DFT results

ordered Hf₀.₅Zr₀.₅O₂ in Pc, monoclinic, interstitial O complexed with H in an interstitial position, polar orthorhombic phase, Hf and Zr in alternate (001) planes, charge 0, spin 1/2, about C1 symmetry, nucleus: Zr with 8 O at 2.08 to 2.25 Å, 2.23 Å from the atom with the most spin by r2SCAN on HSE06 geometries (remark: this charge is never the stable one) => quadrupolar coupling constant of ⁹¹Zr 24.2 MHz, spin-up minus spin-down electron count in the atom's Voronoi cell -0.010 electrons
m-zirconia, missing Zr atom complexed with a missing O atom, charge -1, spin 1/2, on the O site with 3 Zr at a mean 2.09 Å, about C1 symmetry, nucleus: Zr with 7 O at 2.06 to 2.26 Å, 2.22 Å from the atom with the most spin by HSE06 (remark: this charge is never the stable one) => quadrupolar coupling constant of ⁹¹Zr -27.1 MHz, electric field gradient asymmetry parameter 0.46, spin-up minus spin-down electron count in the atom's Voronoi cell -0.013 electrons, s-orbital spin population in the atom's PAW sphere -0.002 electrons, atomic p spin population ρ_p (PAW sphere) -0.001 electrons, integrated d spin density inside the atomic PAW sphere -0.010 electrons